Simulation summary

Crystal  System  Functional  Mean lattice thermal conductivity at 300 K by the Boltzmann equation in r2SCAN, with one element's mass changed [W/(m K)]  Lattice thermal conductivity in its best direction at 300 K by the Boltzmann equation in r2SCAN, with one element's mass changed [W/(m K)]  Lattice thermal conductivity in its worst direction at 300 K by the Boltzmann equation in r2SCAN, with one element's mass changed [W/(m K)]  Ratio of the best direction's lattice thermal conductivity to the worst's at 300 K by the Boltzmann equation in r2SCAN, with one element's mass changed  Mean lattice thermal conductivity with one isotope of each element at 300 K by the Boltzmann equation in r2SCAN, with one element's mass changed [W/(m K)]  Mean width of the phonons, as a share of their frequency, at 300 K by the Boltzmann equation in r2SCAN, with one element's mass changed [%]
defect chalcopyrite Al2HgTe4  temperature: 300, mass of: Hg, mass: 112.4  Boltzmann equation in r2SCAN+rVV10, with Hg's mass set to 112.4  2.45  2.46  2.45  1.00  2.48  1.20